compound & space group & theory & total spin mag. moment incl. SO coupling [μB per formula unit] \\
\hline
Nb2CoPt9 & P4/mmm & DFT-r2SCAN & 0.38 \\
Sr₄Sn₂N & I4₁/amd, #141 & DFT-r2SCAN & 0.43 \\